chlorine incorporated on ruthenium sites at the Σ9 symmetric tilt GB (plane (221), rotation axis [1-10]) in CsCl-type RuAl, solute coverage of 1.25 nm⁻²
functional: DFT-PBEsol
remark: not checked against measurements
E_seg at the most stable site vs. the same site type in bulk RuAl (negative if bound): -1.67 eV